{"compound": "amorphous SiO2 with one OH group to six Si (modelled as Si36O75H6)", "system": "reaction Si-OH + HBr → Si-Br + H2O of one molecule with one Si-OH bond, at one 1.61 Å bond picked as typical, with the attacked Si bonded to 4 O, and the leaving O to 1 H and 1 Si at an angle of 120° to the bond, with the molecule beside it, before it reacts", "method": "r²SCAN+rVV10", "remark": "the glass is a bond-switching model", "atoms-in-molecules (AIM) charge on the Si undergoing attack [e]": 3.26, "AIM charge on the departing oxygen atom [e]": -1.44, "QTAIM charge of the molecule's Br atom [e]": -0.25, "partial charge (Bader) on the transferred H [e]": 0.27}
{"compound": "silicon-rich hydrogenated amorphous silicon nitride (SiN:H) with 13% H (modelled as Si52N56H16)", "system": "reaction Si-H + HCl → Si-Cl + H2 of one molecule with one Si-H bond, at one 1.49 Å bond picked as typical, with the attacked Si bonded to 1 H, 1 N and 2 Si, and the leaving H to 1 Si, before the molecule comes", "method": "r²SCAN+rVV10", "remark": "the glass is a bond-switching model", "atoms-in-molecules (AIM) charge on the Si undergoing attack [e]": 1.41, "AIM charge on the departing hydrogen atom [e]": -0.66}
{"compound": "porous organosilicate glass (SiCOH) with two methyl groups to three Si (modelled as Si27C18O45H54)", "system": "reaction Si-O + H2S → Si-SH + H-O of one molecule with one Si-O bond, at one 1.61 Å bond picked for a low transition state, with the attacked Si bonded to 4 O, and the leaving O to 2 Si at an angle of 146° to the bond, with the molecule beside it, before it reacts", "method": "r²SCAN+rVV10", "remark": "the glass is a bond-switching model", "atoms-in-molecules (AIM) charge on the Si undergoing attack [e]": 3.27, "AIM charge on the departing oxygen atom [e]": -1.65, "QTAIM charge of the molecule's S atom [e]": 0.03, "partial charge (Bader) on the transferred H [e]": 0.02}
{"compound": "Si4O5N2 glass", "system": "reaction Si-N + HBr → Si-Br + H-N of one molecule with one Si-N bond, before the molecule arrives, at one 1.62 Å bond selected for its low-energy transition state, attacked Si coordinated to 4 N, leaving N to 2 Si at 142° to that bond", "method": "r²SCAN+rVV10", "remark": "a learned potential made the glass", "atoms-in-molecules (AIM) charge on the Si undergoing attack [e]": 3.09, "AIM charge on the departing nitrogen atom [e]": -2.23}
{"compound": "silicon oxycarbide (amorphous, 9 at% C, 0 at% H, model formula Si42C10O64)", "system": "reaction Si-C + HCl → Si-Cl + H-C of one molecule with one Si-C bond, at one 1.88 Å bond picked for a low product, with the attacked Si bonded to 3 O and 1 C, and the leaving C to 4 Si at angles of 108°, 110° and 128° to the bond, in the product", "method": "r²SCAN+rVV10", "remark": "the glass is a bond-switching model", "atoms-in-molecules (AIM) charge on the Si undergoing attack [e]": 3.20, "AIM charge on the departing carbon atom [e]": -2.16, "QTAIM charge of the molecule's Cl atom [e]": -0.75, "partial charge (Bader) on the transferred H [e]": 0.11}
{"compound": "FSG dielectric (SiOF) with [F] = 7 at.% (Si36F8O68)", "system": "reaction Si-F + H2S → Si-SH + HF of one molecule with one Si-F bond, at one 1.58 Å bond picked as typical, with the attacked Si bonded to F at 1.58, O at 1.60, O at 1.62 and O at 1.62 Å, and the leaving F to 1 Si, before the molecule comes", "method": "r²SCAN+rVV10", "remark": "the glass is a bond-switching model", "atoms-in-molecules (AIM) charge on the Si undergoing attack [e]": 3.28, "AIM charge on the departing fluorine atom [e]": -0.84}
{"compound": "x = 1.5 composition of a-SiOₓ modeled by Si44O66", "system": "reaction Si-O + NH3 → Si-NH2 + H-O of one molecule with one Si-O bond, at one 1.64 Å bond picked for a low transition state, with the attacked Si bonded to 3 O and 1 Si, and the leaving O to 2 Si at an angle of 141° to the bond, before the molecule comes", "method": "r²SCAN+rVV10", "remark": "the glass is a bond-switching model", "atoms-in-molecules (AIM) charge on the Si undergoing attack [e]": 2.45, "AIM charge on the departing oxygen atom [e]": -1.63}
{"compound": "phosphosilicate glass with one P to eight Si (modelled as Si32P4O74)", "system": "reaction Si-O + H2S → Si-SH + H-O of one molecule with one Si-O bond, at one 1.62 Å bond picked as typical, with the attacked Si bonded to 4 O, and the leaving O to 2 Si at an angle of 148° to the bond, before the molecule comes", "method": "r²SCAN+rVV10", "remark": "the glass is a bond-switching model", "atoms-in-molecules (AIM) charge on the Si undergoing attack [e]": 3.28, "AIM charge on the departing oxygen atom [e]": -1.64}
{"compound": "amorphous Y2Si2O7", "system": "reaction Si-O + HF → Si-F + H-O of one molecule with one Si-O bond, at one 1.57 Å bond picked for a low transition state, with the attacked Si bonded to 4 O, and the leaving O to 1 Si and 2 Y at angles of 125° and 140° to the bond, with the molecule beside it, before it reacts", "method": "r²SCAN+rVV10", "remark": "a learned potential made the glass; other bonds change too", "atoms-in-molecules (AIM) charge on the Si undergoing attack [e]": 3.23, "AIM charge on the departing oxygen atom [e]": -1.56, "QTAIM charge of the molecule's F atom [e]": -0.82, "partial charge (Bader) on the transferred H [e]": 0.74}
{"compound": "a-SiO2 with a low mass density", "system": "reaction Si-O + H2 → Si-H + H-O of one molecule with one Si-O bond, transition structure for scission of a representative 1.61 Å bond in a 125° Si–O–Si bridge, target Si bound to 4 O, departing O to 2 Si", "method": "r²SCAN+rVV10", "remark": "the glass is a bond-switching model; leaves out any barrier to the bond's final parting", "atoms-in-molecules (AIM) charge on the Si undergoing attack [e]": 3.20, "AIM charge on the departing oxygen atom [e]": -1.52, "Bader charge on the attacking H atom of the molecule [e]": -0.61, "partial charge (Bader) on the transferred H [e]": 0.55}
{"compound": "amorphous MgSiO3", "system": "reaction Si-O + HCl → Si-Cl + H-O of one molecule with one Si-O bond, at one 1.62 Å bond picked for a low product, with the attacked Si bonded to 4 O, and the leaving O to 1 Si and 2 Mg at angles of 93° and 145° to the bond, in the product", "method": "r²SCAN+rVV10", "remark": "a learned potential made the glass; other bonds change too; the molecule splits at another bond first", "atoms-in-molecules (AIM) charge on the Si undergoing attack [e]": 3.17, "AIM charge on the departing oxygen atom [e]": -1.47, "QTAIM charge of the molecule's Cl atom [e]": -0.79, "partial charge (Bader) on the transferred H [e]": 0.64}
{"compound": "BPSG with an atomic ratio B:P:Si = 3:2:14 (modeled as Si28B6P4O75)", "system": "reaction Si-O + CH3OH → Si-OCH3 + H-O of one molecule with one Si-O bond, precursor state, intact molecule beside a representative 1.61 Å bond in a 137° Si–O–Si bridge, target Si bound to 4 O, departing O to 2 Si", "method": "r²SCAN+rVV10", "remark": "the glass is a bond-switching model", "atoms-in-molecules (AIM) charge on the Si undergoing attack [e]": 3.27, "AIM charge on the departing oxygen atom [e]": -1.63, "QTAIM charge of the molecule's O atom [e]": -1.22, "partial charge (Bader) on the transferred H [e]": 0.65}
{"compound": "hydrogenated amorphous silicon, with 10% H (modelled as H12Si108)", "system": "reaction Si-H + HBr → Si-Br + H2 of one molecule with one Si-H bond, at one 1.49 Å bond picked for a low transition state, with the attacked Si bonded to H at 1.49, Si at 2.37, Si at 2.42 and Si at 2.48 Å, and the leaving H to 1 Si, with the molecule beside it, before it reacts", "method": "r²SCAN+rVV10", "remark": "a learned potential made the glass", "atoms-in-molecules (AIM) charge on the Si undergoing attack [e]": 0.74, "AIM charge on the departing hydrogen atom [e]": -0.61, "QTAIM charge of the molecule's Br atom [e]": -0.27, "partial charge (Bader) on the transferred H [e]": 0.19}
{"compound": "amorphous SiC:H with a hydrogen content of 42 at.% (simulation cell Si40C44H60)", "system": "reaction Si-Si + HBr → Si-Br + H-Si of one molecule with one Si-Si bond, at one 2.39 Å bond picked as typical, with the attacked Si bonded to 1 H, 2 C and 1 Si, and the leaving Si to 2 C and 2 Si at angles of 95°, 115° and 130° to the bond, at the transition state", "method": "r²SCAN+rVV10", "remark": "the glass is a bond-switching model; the highest of 2 saddles", "atoms-in-molecules (AIM) charge on the Si undergoing attack [e]": 2.34, "AIM charge on the departing silicon atom [e]": 1.39, "QTAIM charge of the molecule's Br atom [e]": -0.44, "partial charge (Bader) on the transferred H [e]": -0.18}
{"compound": "CH2-bridged OSG (SiCOH) with CH2 at 25% of the bridging sites (modeled as Si32C16O48H32)", "system": "reaction Si-C + HBr → Si-Br + H-C of one molecule with one Si-C bond, at one 1.87 Å bond picked for a low product, with the attacked Si bonded to 2 O and 2 C, and the leaving C to 2 H and 2 Si at angles of 103°, 114° and 116° to the bond, in the product", "method": "r²SCAN+rVV10", "remark": "the glass is a bond-switching model", "atoms-in-molecules (AIM) charge on the Si undergoing attack [e]": 3.01, "AIM charge on the departing carbon atom [e]": -0.72, "QTAIM charge of the molecule's Br atom [e]": -0.70, "partial charge (Bader) on the transferred H [e]": 0.02}
{"compound": "methyl-terminated OSG (SiCOH) with Me/Si ≈ 0.33 (Si30C10O55H30 cell)", "system": "reaction Si-O + CH3OH → Si-OCH3 + H-O of one molecule with one Si-O bond, at one 1.63 Å bond picked for a low product, with the attacked Si bonded to 3 O and 1 C, and the leaving O to 2 Si at an angle of 151° to the bond, before the molecule comes", "method": "r²SCAN+rVV10", "remark": "the glass is a bond-switching model", "atoms-in-molecules (AIM) charge on the Si undergoing attack [e]": 3.15, "AIM charge on the departing oxygen atom [e]": -1.65}